First-principles data

formula & symmetry & case & functional & result \\
\hline
hexagonal intermetallic Ba$_2$AgAuBi$_2$ & No. 187 & 1 + 1 superlattice & optB88-vdW & mean atomic volume 33.2 Å³/atom \\
MoSe2 & - & sheet, two layers, turned 180°, Se over a hollow & HSE06@PBE & IP 5.24 eV \\
tetragonal ordered AlAs$_{0.5}$P$_{0.5}$ & No. 115 & - & HSE06@PBE & computed electronic band gap 2.16 eV \\
orthorhombic TiSiS$_4$ & No. 65 & - & LAK & N(E) within ~0.4 eV of E$_F$ 0.124 states/eV per atom \\